Relaxed structures from a DFT study of Be on Al's site at the As core of the 90° Shockley partial in AlAs (F-43m)

They can include metastable forms and reference structures, such as a clean host or a free molecule. Learned potentials proposed many of the starting structures, and made any amorphous part.

The defect in the dipole's cell (Al287As288Be, charge -2, net moment 1 μB), relaxed in r2SCAN:
576
Lattice="19.6482 -19.728 0.0167 22.0094 19.728 -0.0284 0 0 16.0645" pbc="T T T"
As 20.438 -16.854 0.027
Al 22.734 -16.024 0.023
As 15.676 -13.562 0.022
As 22.635 -13.561 0.013
Al 18.001 -12.739 0.019
As 10.988 -10.273 0.029
As 17.976 -10.272 0.012
Al 20.299 -9.451 0.007
Al 13.321 -9.434 0.007
As 20.341 -6.987 0.004
Al 15.715 -6.15 0.001
Al 29.542 -6.201 0.01
Al 8.611 -6.128 0.022
As 36.273 -3.789 0.002
As 8.519 -3.67 0.024
As 29.61 -3.744 0.002
Al 3.816 -2.867 0.023
Al 18.211 -2.869 -0.003
Al 1.124 0.417 0.047
Al 7.933 0.401 0.043
As 35.466 2.827 0.038
Al 37.785 3.699 0.008
Al 16.69 3.761 -0.008
As 30.655 6.095 0.037
As 16.755 6.203 -0.001
As 23.638 6.173 -0.006
Al 19.052 7.007 -0.005
Al 25.972 6.984 0.002
Al 32.986 6.958 0.016
As 19.064 9.459 0.003
As 26.001 9.451 0.001
Al 14.456 10.226 0.017
Al 21.367 10.283 -0.003
Al 28.331 10.273 0.012
As 21.322 12.741 0
As 28.3 12.741 -0.001
Al 16.715 13.496 -0.002
Al 23.63 13.565 -0.003
As 23.516 16.023 -0.006
Al 18.879 16.833 -0.006
As 3.456 -0.419 0.091
Al 30.667 3.595 0.125
As 14.427 12.668 0.057
Al 31.92 -2.961 0.213
Al 13.98 0.615 0.249
As 32.386 -0.559 0.808
Al 11.655 0.605 1.36
As 34.722 -0.606 1.784
As 12.259 -3.578 1.861
As 28.973 -0.438 1.906
Al 24.388 0.424 1.924
As 10.971 2.931 1.92
As 16.975 -16.846 2.034
Al 19.285 -16.019 2.033
As 19.173 -13.559 2.024
As 26.066 -13.526 1.992
Al 14.461 -12.779 2.029
Al 21.483 -12.737 2.018
As 14.471 -10.289 2.02
As 21.452 -10.276 2.012
As 28.336 -10.278 1.992
Al 16.806 -9.455 2.021
Al 30.652 -9.52 2.001
Al 9.829 -9.405 2.04
Al 23.76 -9.443 2.009
As 30.64 -7.091 2.002
As 16.854 -6.982 2.022
As 23.795 -6.986 2.003
As 9.842 -6.909 2.028
Al 19.192 -6.161 2.013
Al 26.107 -6.168 1.996
Al 12.192 -6.063 1.957
As 5.034 -3.674 2.039
As 19.331 -3.697 2.014
As 26.216 -3.708 1.984
Al 35.131 -3.028 2.021
Al 21.674 -2.858 1.995
Al 28.524 -2.868 1.991
Al 14.703 -2.817 1.986
As 22.028 -0.409 1.979
Al 17.548 0.411 2.029
Al 39.313 0.425 2.003
As 4.23 2.868 2.01
As 17.77 2.872 2.002
As 24.699 2.877 1.981
Al 34.116 3.535 2.032
Al 20.073 3.708 2.003
Al 27.076 3.669 1.99
Al 6.491 3.754 1.968
Al 13.237 3.796 1.967
As 27.146 6.145 2.002
As 34.139 6.056 2.011
As 13.297 6.231 2
As 20.179 6.168 2.005
Al 8.715 7.012 1.955
Al 15.605 6.993 2.007
Al 22.491 6.999 2.005
Al 29.496 6.952 2.044
As 15.61 9.435 2.023
As 29.516 9.443 2.021
As 22.522 9.461 2.009
Al 17.904 10.262 2.013
Al 24.841 10.287 2.01
As 17.861 12.713 2.02
As 24.81 12.752 2.009
Al 20.151 13.551 2.009
Al 27.132 13.589 2.011
As 20.032 16.008 2.005
Al 22.319 16.848 1.999
As 21.991 19.303 2.005
Al 32.93 -6.299 2.105
Al 7.359 -2.795 2.067
As 15.274 -0.422 2.062
Al 4.654 0.422 2.072
As 31.739 2.634 2.133
As 32.881 -3.875 2.231
As 7.033 -0.345 2.187
Be 31.066 0.378 2.388
As 11.797 -0.389 3.677
Al 27.76 0.395 3.841
Al 11.203 -2.761 3.932
Al 35.709 0.397 3.925
As 20.442 -16.854 4.039
Al 22.742 -16.027 4.037
As 15.671 -13.574 4.032
As 22.629 -13.569 4.026
Al 17.996 -12.747 4.029
Al 24.927 -12.742 4.016
As 10.991 -10.284 4.04
As 17.977 -10.282 4.024
As 24.884 -10.291 4.013
Al 20.299 -9.457 4.019
Al 27.188 -9.49 4.003
Al 13.313 -9.409 4.019
As 27.185 -7.052 4.004
As 20.343 -6.995 4.014
As 13.337 -6.915 3.997
Al 29.5 -6.324 4.007
Al 22.66 -6.16 4.007
Al 15.696 -6.125 4.028
Al 8.685 -6.012 4.04
As 29.494 -3.912 3.971
As 15.803 -3.657 4.035
As 22.791 -3.701 3.999
As 8.716 -3.494 4.046
Al 3.79 -2.875 4.036
Al 18.188 -2.852 4.019
Al 25.113 -2.871 3.984
As 3.443 -0.423 4.029
As 25.432 -0.42 3.955
As 38.106 -0.423 3.951
Al 1.118 0.418 4.021
Al 14.094 0.392 4.036
Al 20.927 0.421 4.019
As 28.218 2.833 4.016
As 35.436 2.849 4.009
As 14.326 2.865 3.962
As 21.214 2.877 4.005
As 7.567 3.011 4.002
Al 16.624 3.69 4.002
Al 23.548 3.706 3.995
Al 37.773 3.687 4.001
Al 9.868 3.783 3.951
As 9.859 6.228 3.957
As 16.722 6.15 4.015
As 23.653 6.173 4.006
Al 32.986 6.945 4.019
Al 12.156 7.017 4.003
Al 19.025 6.979 4.012
Al 25.988 6.993 4.009
As 19.049 9.437 4.019
As 12.148 9.451 4.009
As 26.025 9.469 4.013
Al 14.461 10.215 4.038
Al 21.353 10.272 4.016
Al 28.358 10.313 4.023
As 21.31 12.731 4.018
As 28.362 12.803 4.014
Al 16.708 13.517 4.034
Al 23.617 13.557 4.013
As 23.495 16.015 4.009
Al 18.861 16.853 4.003
As 36.26 -3.759 4.061
As 18.583 -0.409 4.075
Al 30.643 3.585 4.09
As 30.65 6.087 4.066
As 14.439 12.645 4.077
Al 31.698 -2.992 4.217
Al 8.051 0.612 4.279
As 31.196 -0.564 4.546
Al 10.372 0.603 5.386
As 28.943 -0.616 5.724
As 10.983 2.937 5.938
As 16.949 -16.855 6.041
Al 19.267 -16.032 6.043
As 19.161 -13.569 6.04
As 26.062 -13.527 6.038
Al 14.503 -12.735 6.041
Al 21.474 -12.748 6.035
As 14.489 -10.259 6.024
As 21.441 -10.287 6.03
As 28.335 -10.279 6.012
Al 23.748 -9.458 6.019
Al 30.645 -9.499 6.033
Al 9.831 -9.413 6.047
Al 16.822 -9.445 6.03
As 30.631 -7.067 6.038
As 16.868 -6.981 6.022
As 23.773 -7.003 6.018
As 9.842 -6.916 6.044
Al 19.203 -6.161 6.022
Al 26.085 -6.205 6.012
Al 12.189 -6.065 6.026
As 26.163 -3.755 6
As 5.009 -3.705 6.034
As 19.343 -3.703 6.015
As 12.251 -3.575 6.025
Al 28.481 -3.025 5.969
Al 21.684 -2.864 6.011
Al 7.322 -2.811 6.036
As 34.784 -0.458 5.984
As 22.051 -0.418 6.015
Al 24.379 0.432 5.983
Al 39.276 0.414 5.975
As 4.218 2.873 6.034
As 17.747 2.868 6.014
As 24.687 2.884 6.01
Al 13.27 3.729 5.979
Al 20.065 3.695 6.009
Al 27.049 3.69 6
Al 6.489 3.752 6.035
As 34.192 6.145 6.03
As 13.292 6.181 5.997
As 20.173 6.159 6.017
As 27.139 6.16 6.023
Al 8.716 7.005 5.977
Al 15.594 6.979 6.025
Al 22.489 6.987 6.014
As 15.605 9.425 6.046
As 22.518 9.451 6.02
As 29.514 9.452 6.035
Al 17.901 10.256 6.028
Al 24.838 10.273 6.02
As 17.861 12.707 6.037
As 24.8 12.736 6.018
Al 20.147 13.561 6.023
Al 27.12 13.567 6.016
As 20.026 16.021 6.015
Al 22.315 16.857 6.013
As 21.994 19.315 5.995
Al 32.929 -6.278 6.089
Al 35.09 -2.914 6.053
Al 14.665 -2.795 6.062
As 6.752 -0.412 6.108
Al 4.478 0.41 6.073
Al 17.382 0.419 6.068
As 31.929 2.826 6.132
Al 34.263 3.668 6.057
Al 29.488 6.964 6.053
As 32.876 -3.85 6.154
As 14.995 -0.348 6.184
Al 32.48 0.406 6.358
As 10.225 -0.407 7.685
Al 10.838 -2.787 7.94
As 25.577 -0.419 7.935
Al 27.987 0.396 7.868
As 22.628 -13.567 8.043
Al 24.917 -12.707 8.032
As 17.976 -10.274 8.044
As 24.888 -10.26 8.03
Al 20.298 -9.452 8.039
Al 27.199 -9.466 8.02
Al 13.323 -9.434 8.038
As 13.367 -6.958 8.012
As 20.339 -6.989 8.036
As 27.207 -7.02 8.025
Al 15.717 -6.15 8.033
Al 22.66 -6.159 8.028
Al 29.514 -6.236 8.042
As 29.551 -3.793 8.025
As 15.853 -3.692 8.026
As 22.796 -3.696 8.022
Al 18.215 -2.869 8.028
Al 25.125 -2.862 8.006
As 18.589 -0.426 8.02
As 38.229 -0.426 8.01
Al 20.911 0.422 8.003
Al 35.881 0.36 8.025
As 28.255 2.846 7.989
As 7.63 2.877 8.015
As 21.201 2.876 8.02
As 14.407 3.015 8.013
Al 23.535 3.708 8.016
Al 37.781 3.693 8.036
Al 9.885 3.767 7.952
Al 16.69 3.761 8.026
As 9.855 6.211 7.98
As 16.755 6.204 8.034
As 23.64 6.169 8.026
Al 12.161 6.988 8.006
Al 19.051 7.009 8.027
Al 25.975 6.981 8.032
Al 32.994 6.955 8.044
As 12.153 9.426 8.014
As 26.002 9.448 8.033
As 19.064 9.46 8.035
Al 21.365 10.286 8.028
Al 28.332 10.27 8.045
As 21.319 12.745 8.029
As 28.301 12.739 8.032
Al 16.699 13.524 8.037
Al 23.627 13.567 8.026
As 23.51 16.026 8.019
Al 18.857 16.845 8.026
As 20.429 -16.857 8.053
Al 22.727 -16.029 8.052
As 15.676 -13.565 8.053
Al 17.999 -12.741 8.051
As 10.99 -10.276 8.061
Al 8.612 -6.129 8.055
As 36.243 -3.758 8.051
As 8.519 -3.672 8.056
Al 3.811 -2.866 8.051
As 3.44 -0.419 8.113
Al 1.1 0.413 8.059
Al 7.933 0.401 8.075
As 35.466 2.823 8.054
Al 30.655 3.61 8.107
As 30.656 6.103 8.066
Al 14.452 10.237 8.051
As 14.416 12.68 8.091
Al 31.844 -3.007 8.198
Al 13.98 0.616 8.281
As 32.22 -0.635 8.535
Al 11.655 0.606 9.393
As 12.26 -3.579 9.893
Al 24.39 0.421 9.95
As 26.066 -13.527 10.024
As 21.448 -10.28 10.045
As 28.337 -10.276 10.024
Al 23.755 -9.45 10.042
Al 30.653 -9.514 10.035
As 30.643 -7.084 10.035
As 23.783 -6.994 10.037
Al 19.194 -6.161 10.045
Al 26.093 -6.185 10.031
Al 12.192 -6.064 9.989
As 19.333 -3.697 10.046
As 26.186 -3.726 10.024
Al 21.676 -2.859 10.027
Al 28.495 -2.932 10.029
Al 14.704 -2.817 10.017
As 28.806 -0.474 9.975
As 34.737 -0.513 9.978
As 22.03 -0.41 10.009
Al 39.317 0.419 10.029
As 4.226 2.868 10.039
As 10.971 2.933 9.953
As 17.771 2.871 10.033
As 24.703 2.874 10.014
Al 20.075 3.706 10.033
Al 27.078 3.665 10.021
Al 6.489 3.753 9.999
Al 13.237 3.798 10
As 27.147 6.141 10.035
As 34.15 6.065 10.048
As 13.296 6.233 10.032
As 20.18 6.167 10.035
Al 8.715 7.013 9.988
Al 15.603 6.998 10.04
Al 22.492 6.998 10.035
As 22.522 9.461 10.038
Al 17.902 10.267 10.042
Al 24.841 10.287 10.04
As 17.857 12.719 10.046
As 24.809 12.753 10.038
Al 20.148 13.556 10.038
Al 27.132 13.589 10.042
As 20.029 16.011 10.03
Al 22.316 16.849 10.026
As 21.995 19.303 10.031
As 16.972 -16.85 10.064
Al 19.28 -16.023 10.063
As 19.171 -13.562 10.056
Al 14.473 -12.773 10.063
Al 21.481 -12.741 10.05
As 14.474 -10.284 10.053
Al 16.81 -9.452 10.053
Al 9.831 -9.408 10.072
As 16.855 -6.98 10.054
As 9.842 -6.911 10.06
Al 32.927 -6.257 10.136
As 5.031 -3.674 10.067
Al 35.134 -2.913 10.074
Al 7.357 -2.794 10.098
As 15.276 -0.422 10.093
Al 4.645 0.421 10.095
Al 17.551 0.409 10.058
Al 34.207 3.552 10.072
Al 29.497 6.946 10.079
As 15.607 9.442 10.055
As 29.518 9.439 10.055
As 32.884 -3.826 10.238
As 7.027 -0.345 10.216
As 31.773 2.755 10.166
Al 31.085 0.365 10.409
As 11.798 -0.39 11.709
Al 27.693 0.409 11.932
Al 24.928 -12.743 12.048
As 24.885 -10.291 12.046
Al 27.189 -9.491 12.036
As 27.185 -7.053 12.039
As 20.341 -6.995 12.049
As 13.337 -6.914 12.03
Al 29.502 -6.328 12.042
Al 22.658 -6.162 12.044
As 29.495 -3.913 12.021
As 22.784 -3.703 12.038
Al 25.105 -2.879 12.031
Al 11.203 -2.762 11.963
As 25.389 -0.424 12.007
As 38.215 -0.419 12.038
Al 1.124 0.418 12.048
Al 35.848 0.395 11.955
As 14.327 2.865 11.993
As 21.214 2.876 12.036
As 7.566 3.012 12.033
Al 16.625 3.69 12.032
Al 23.548 3.706 12.027
Al 37.792 3.696 12.042
Al 9.867 3.785 11.983
As 9.859 6.23 11.99
As 16.722 6.15 12.044
As 23.653 6.173 12.037
Al 12.157 7.021 12.035
Al 19.026 6.978 12.041
Al 25.987 6.994 12.04
As 19.051 9.435 12.045
As 12.15 9.456 12.042
As 26.025 9.47 12.044
Al 21.354 10.272 12.045
As 21.311 12.731 12.044
As 28.361 12.803 12.045
Al 23.618 13.558 12.043
As 23.496 16.016 12.036
Al 18.881 16.855 12.042
As 20.44 -16.854 12.071
Al 22.74 -16.028 12.068
As 15.682 -13.566 12.067
As 22.63 -13.57 12.058
Al 18.004 -12.742 12.063
As 10.991 -10.283 12.074
As 17.98 -10.278 12.057
Al 20.301 -9.456 12.053
Al 13.314 -9.408 12.053
Al 15.697 -6.125 12.06
Al 8.685 -6.012 12.071
As 36.276 -3.755 12.076
As 15.803 -3.657 12.067
As 8.715 -3.494 12.076
Al 3.791 -2.875 12.066
Al 18.188 -2.852 12.051
As 3.448 -0.422 12.059
As 18.583 -0.41 12.106
Al 14.095 0.391 12.067
Al 20.927 0.421 12.05
As 28.217 2.834 12.057
As 35.472 2.847 12.069
As 30.653 6.089 12.11
Al 32.993 6.946 12.058
Al 14.46 10.231 12.068
Al 28.358 10.312 12.055
As 14.438 12.666 12.104
Al 16.714 13.526 12.062
Al 30.642 3.593 12.172
Al 31.715 -3.031 12.257
Al 8.048 0.612 12.308
As 31.215 -0.614 12.783
Al 10.37 0.602 13.416
As 28.902 -0.612 13.793
As 28.34 -10.274 14.045
Al 26.088 -6.206 14.049
As 26.166 -3.757 14.044
As 19.338 -3.703 14.049
Al 28.482 -3.028 14.022
Al 21.678 -2.864 14.049
As 34.835 -0.469 13.988
Al 24.356 0.438 14.036
Al 39.353 0.424 14.032
As 10.982 2.936 13.969
As 17.747 2.867 14.045
As 24.684 2.888 14.044
Al 13.269 3.728 14.01
Al 20.064 3.695 14.04
Al 27.046 3.697 14.047
As 13.292 6.18 14.028
As 20.173 6.159 14.048
Al 8.717 7.009 14.01
Al 22.488 6.988 14.045
As 24.8 12.737 14.049
Al 27.12 13.568 14.047
As 20.043 16.012 14.049
As 22.047 19.315 14.047
As 16.964 -16.85 14.086
Al 19.277 -16.026 14.081
As 19.168 -13.564 14.074
As 26.064 -13.525 14.071
Al 14.506 -12.732 14.073
Al 21.479 -12.745 14.068
As 14.489 -10.257 14.058
As 21.445 -10.284 14.063
Al 23.751 -9.456 14.052
Al 30.649 -9.493 14.068
Al 9.83 -9.411 14.08
Al 16.823 -9.444 14.064
As 30.642 -7.058 14.073
As 16.867 -6.98 14.055
As 23.776 -7.002 14.053
As 9.841 -6.914 14.076
Al 32.941 -6.27 14.129
Al 19.202 -6.161 14.056
Al 12.189 -6.065 14.058
As 5.008 -3.703 14.065
As 12.25 -3.575 14.057
Al 35.129 -2.927 14.072
Al 7.321 -2.811 14.068
Al 14.664 -2.795 14.094
As 6.753 -0.411 14.14
As 22.035 -0.417 14.055
Al 4.478 0.411 14.106
Al 17.381 0.419 14.099
As 4.218 2.874 14.066
Al 34.28 3.674 14.095
Al 6.49 3.754 14.067
As 34.194 6.149 14.07
As 27.136 6.165 14.056
Al 15.594 6.979 14.053
Al 29.486 6.965 14.097
As 15.606 9.426 14.071
As 22.518 9.451 14.051
As 29.513 9.452 14.069
Al 17.905 10.249 14.055
Al 24.837 10.274 14.052
As 17.871 12.697 14.057
Al 20.156 13.554 14.055
Al 22.33 16.854 14.05
As 32.903 -3.835 14.211
As 14.995 -0.348 14.215
As 31.948 2.811 14.201
Al 32.596 0.415 14.543
As 10.224 -0.406 15.715
As 13.366 -6.957 16.045
Al 25.124 -2.858 16.047
Al 10.838 -2.787 15.972
As 25.57 -0.416 15.975
As 38.264 -0.432 16.044
Al 20.902 0.425 16.042
Al 27.974 0.404 15.953
Al 35.942 0.385 15.969
As 7.63 2.877 16.047
As 28.253 2.855 16.023
As 14.406 3.014 16.044
Al 9.885 3.767 15.984
As 9.855 6.21 16.013
Al 12.162 6.985 16.037
As 12.154 9.423 16.045
Al 24.923 -12.699 16.065
As 24.899 -10.25 16.063
Al 27.21 -9.45 16.053
As 27.232 -6.998 16.058
Al 22.662 -6.158 16.063
As 15.851 -3.692 16.06
As 22.796 -3.695 16.056
As 18.582 -0.426 16.055
As 21.197 2.878 16.053
Al 23.531 3.712 16.051
